Simulation summary

compound, system, functional, remark, result
gas-phase dissociative electron attachment e⁻ + GaCl(NMe2)2 → Ga(NMe2)2 + Cl⁻, -, B2GP-PLYP-D3(BJ)//ωB97X-D3(BJ), not checked against measurements, thermochemical threshold at 0 K 1.03 eV
cyclo[C(CHCH₃)CHCH(O)CHCH](ads) + O(ads) → cyclo[C(CCH₃)CHCH(O)CHCH](ads) + OH(ads) on Ru(101̄1), -, rev-vdW-DF2, "this method missed its lab check; a lower path, on which other bonds change too, may exist", Ea relative to separately adsorbed reactants 1.40 eV
cyclo[CH(SiI)CHCHCHCH] adsorbed on Co/Si-terminated CoSi(100), -, rev-vdW-DF2, this method missed its lab check, "formation energy (gas-phase reference states: HI, SiH₄, CH₄, H₂) 2.56 eV"
beryllium–neon neutral-atom pair in isolation, most stable electronic state found within the spin-unrestricted approach, scalar-relativistic LDA, unlike r2SCAN's, 2M_S at R = 0.2 Å 0.00; 2M_S at R = 0.25 Å 0.00